Substitutional silver on the platinum site (Ag$_{\mathrm{Pt}}$) in Ga3 Pt1 Sr1 [I4mm] (sublattice concentration 1/5) was studied in r²SCAN+SOC, where its electronic density of states near the Fermi level (within about 0.4 eV) equals 0.390 states/eV per atom.
Within DFT (r2SCAN), Zr4Ni7PdSb4 [Cmc21] (far pair) is found to have an electronic density of states near the Fermi level (within about 0.4 eV) of 0.576 states/eV per atom and a pair association energy (negative favors association) of -0.046 eV.
Within optB88-vdW, SrYPd2 [Pm] is found to have an electronic density of states near the Fermi level (within about 0.4 eV) of 0.541 states/eV per atom.
Within DFT (r2SCAN), substitutional selenium on the arsenic site (Se$_{\mathrm{As}}$) (4-fold site) in As4 Cd1 [P2$_1$/c] (sublattice concentration 1/24) is found to have an electronic density of states near the Fermi level (within about 0.4 eV) of 0.162 states/eV per atom.